Calculated properties

Q: What does PET-OMat-S (machine-learned potential) give for TaPd2Ni in I4/mmm?
A: The Hill shear modulus is 83.92 GPa, the E$_{Hill}$ is 223.0 GPa, the elastic stiffness constant C$_{11}$ is 279.9 GPa, the elastic stiffness constant C$_{12}$ is 203.2 GPa, the elastic stiffness constant C$_{13}$ is 164.7 GPa and the elastic stiffness constant C$_{33}$ is 328.0 GPa.

Q: What does r²SCAN give for Cu4P2O9 in Pnma (on the lattice of Ni4P2O9)?
A: The mean NN distance is 1.662 Å and the average of the 5 shortest interatomic distances from the Cu site is 2.048 Å.